| Compound | System | Method | Remark | Result |
|---|---|---|---|---|
| N atom adsorbed on the mixed Al/Sc-terminated Al₃Sc(111) surface with 12.1 N/nm² preadsorbed | 1.16 nm² surface supercell | rev-vdW-DF2 | the surface itself rearranges; the layer rearranges into a lower form than its reference; the layer has a lower arrangement that the search missed; may include a further rebuilding of the surface | net Bader charge on the adsorbate -2.15 e; work function change on adsorption 0.05 eV; highest harmonic wavenumber of the adsorbate 714 cm-1 |
| SiH₂CH₃* on Si-terminated Mo₃Si(110) precovered by CH₃* at 7.4 nm⁻² | 1.35 nm² surface supercell | rev-vdW-DF2 | the layer has a lower arrangement that the search missed | net Bader charge on the adsorbate -0.29 e; work function change on adsorption -0.18 eV; highest harmonic wavenumber of the adsorbate 3044 cm-1 |
| InMe3 adsorbed on fluorinated anatase TiO2(001), with 4.7 terminal F per nm² | coverage 0.78 per nm², intact | r2SCAN+rVV10 | the real surface's reconstruction is left out; a bond of the surface opens | net Bader charge on the adsorbate 0.37 e; vacuum level shift on adsorption -1.44 eV |
| CoCp2 adsorbed on a free monolayer of WSe2 | intact molecule, surface coverage 0.66 nm^-2 | r2SCAN+rVV10 | the gap nearly closes, so it's sensitive to the cell and method | net Bader charge on the adsorbate 0.13 e; vacuum level shift on adsorption -0.58 eV; magnitude of the adsorbate's Hirshfeld spin moment 0.83 μB |